First-principles data

[DD-PBE0 on HSE06 geometries] wurtzite GaN (space group P63mc), Fe on Ga's site next to Li on Ga's site, charge +1, spin 3, about Cs symmetry, nucleus: Ga with 4 N at 1.93 to 1.95 Å, 4.54 Å from the atom with the most spin, mean of 2 alike (remark: may be spin-contaminated; the isotropic part lacks core polarization): ⁶⁹Ga isotropic hyperfine coupling = -16.6 MHz, b(⁶⁹Ga) (axial hf term, A∥ = a + 2b) = 0.34 MHz